Computed values

[r²SCAN] MgSr₂O₂ClBr (I4mm, No. 107): hole effective mass m_h* harmonically averaged over directions = 1.653 m_0
[r²SCAN] Pb₂Rb₂STe₂ (C2/m, No. 12): hole effective mass m_h* harmonically averaged over directions = 0.541 m_0, maximum zone-centre vibrational frequency of the computational cell = 203.8 cm-1
[LDA] InGa2AlSb4 (I-4): hole effective mass m_h* harmonically averaged over directions = 0.055 m_0
[PBEsol] Zr₂TiBa₃O₉ (P-3m1, No. 164) (remark: doubtful): hole effective mass m_h* harmonically averaged over directions = 1.206 m_0
[HISS] AlInTlAgF₆ (F-43m, No. 216) (remark: doubtful): hole effective mass m_h* harmonically averaged over directions = 1.644 m_0
[r2SCAN+SOC] InGaAl4P2Sb4 (Cm): hole effective mass m_h* harmonically averaged over directions = 0.181 m_0, energy relative to the composition-weighted average of GaAl₂PSb₂ and InAl₂PSb₂ in their Imm2 forms = 1.108 meV atom⁻¹
[r2SCAN+D3(BJ)-ATM] ZrGe2O6 (P-31m): hole effective mass m_h* harmonically averaged over directions = 1.911 m_0
[PBEsol] LuNaPoTe (R3m, No. 160), 1 + 1 superlattice: hole effective mass m_h* harmonically averaged over directions = 0.228 m_0, G_Hill = 19.26 GPa, Hill-averaged Young's modulus = 47.96 GPa, maximum zone-centre vibrational frequency of the computational cell = 152.8 cm-1, Poisson's ratio (Hill) = 0.245, polycrystalline longitudinal sound velocity = 2.816 km s⁻¹
[r²SCAN] LiMgP (P63mc): hole effective mass m_h* harmonically averaged over directions = 0.527 m_0
[r²SCAN] AgP₃O₆ (P2/m, No. 10): hole effective mass m_h* harmonically averaged over directions = 1.089 m_0
[r²SCAN] NaCa2AgBr6 (R3) (remark: doubtful): hole effective mass m_h* harmonically averaged over directions = 3.466 m_0
[r²SCAN] Zn₆Se₅O (P31m, No. 157): hole effective mass m_h* harmonically averaged over directions = 0.328 m_0, maximum zone-centre vibrational frequency of the computational cell = 433.9 cm-1, energy relative to the composition-weighted average of ZnO and ZnSe in their P63mc forms = 55.07 meV atom⁻¹